Calculated properties

Calculations on a Ga dangling bond (backed by three N) with Si in place of the Ga (charge 0; 0.6 Å into the GaN from the interface at the Ga face (0001) of GaN; nearest its centre are Si at 0.0 Å, N at 1.9 Å and N at 1.9 Å) in a stack of SiO₂ on polar-face GaN with PBEsol on HSE06 geometries (remark: atoms' shifts narrowly missed their lab check; one small model of the interface) yield a defect-induced initial-state ΔEB(N 1s) for one atom at a distance of 3.5 Å from the defect center of -0.04 eV.
Calculations on interstitial H (charge +1; 2.2 Å into the GaN from the interface at the Ga face (0001) of GaN; nearest its centre are H at 0.0 Å, N at 1.0 Å and Ga at 2.0 Å) in a stack of Al₂O₃/GaN(0001) with PBEsol on HSE06 geometries (remark: atoms' shifts narrowly missed their lab check; one small model of the interface; the glass has partly ordered) yield a defect-induced initial-state ΔEB(N 1s) for one atom at a distance of 2.8 Å from the defect center of 0.62 eV, a defect-induced initial-state ΔEB(N 1s) for one atom at a distance of 2.9 Å from the defect center of 0.34 eV, an initial-state contribution to the defect-induced N 1s binding-energy shift ΔEB of an individual atom 3.0 Å from the defect center (algebraically lower of 2 distinct shifts at that distance) of 0.35 eV, a defect-induced ΔEB(N 1s) (initial state, one atom 3.0 Å from the defect center, higher of 2 distinct values there) of 0.58 eV, a defect-induced initial-state ΔEB(Ga 2p) for one atom at a distance of 3.0 Å from the defect center of 0.39 eV and a defect-induced initial-state ΔEB(N 1s) for one atom at a distance of 3.1 Å from the defect center of 0.34 eV.